{"formula": "(101) surface of α-cristobalite SiO2 with a single-silanol density of 4.9 nm⁻²", "case": "etch step H(g) → H (on the site's own Si), with the surface's Si-C parted (the first reaction of H• near the Si-O back bond of (*CH2)2(*O)SiF; CH2 in place of two of the site's O neighbours), lateral cell size: 1.63 nm²", "xc": "r2SCAN+rVV10", "remark": "not checked against measurements", "pre-reaction adsorption energy (negative = favorable) [eV]": -0.11, "energy of reaction (infinitely separated reactants to product) [eV]": 0.03}
{"formula": "(2×1) Si(100) with one hydrogen atom chemisorbed on each atom of the surface dimers", "case": "etch step (*Si)2(*SiH)SiH + HCl(g) → (*Si)(*SiH)SiHCl + *SiH (HCl breaking the Si-Si back bond; doped with P; P in place of a subsurface Si, two bonds from the site), lateral cell size: 1.18 nm²", "xc": "HSE06-D3(BJ)//r2SCAN+rVV10", "remark": "not checked against measurements; a state is metallic, and so sensitive to the k-mesh; its electronic state is in doubt", "pre-reaction adsorption energy (negative = favorable) [eV]": -0.24, "ΔE_rxn (separated reactants → product, best site found) [eV]": -0.18}
{"formula": "(SH + H)/Ge(100)-(2×1) (one pair on each dimer, every SH on the same side of the row)", "case": "etch step (*Ge)2(*GeH)Ge(SH) + HCl(g) → (*Ge)2(*GeH)GeCl + H2S(g) (HCl replacing SH), Ge site (starting bonds S 2.27, Ge 2.45, Ge 2.46, Ge 2.51 Å) whose 2.27 Å bond is broken, cell area 1.28 nm²", "xc": "RPBE//r2SCAN+rVV10", "remark": "not checked against measurements", "pre-reaction adsorption energy (negative = favorable) [eV]": -0.02, "overall reaction energy (isolated reactants to isolated products) [eV]": -0.22, "energy of reaction from infinitely separated reactants to surface-bound products prior to desorption [eV]": -0.13, "desorption energy E_des of the volatile product [eV]": -0.08}